## wurtzite ZnO (P6_3mc), C at the O position, charge 0, spin 1, about C1 symmetry, nucleus: Zn with 3 O at 1.95 to 1.99 Å and 1 C at 2.04 Å, 2.04 Å from the atom with the most spin
HSE results
remark: the isotropic part lacks core polarization
isotropic ⁶⁷Zn hyperfine coupling a: 30.7 MHz
axial ⁶⁷Zn hyperfine coupling b (A∥ = a + 2b): 5.86 MHz

## InGaZnO4 (P2/m), Sb at the Ga position, Ga and Zn ordered in rows, charge +1, spin 1/2, about Cs symmetry, nucleus: Zn with 4 O at 1.95 to 2.03 Å, 3.25 Å from the atom with the most spin, mean of 2 alike
r²SCAN on HSE06 geometries results
remark: this charge is never the stable one; the isotropic part lacks core polarization
isotropic ⁶⁷Zn hyperfine coupling a: 6.65 MHz
axial ⁶⁷Zn hyperfine coupling b (A∥ = a + 2b): 0.17 MHz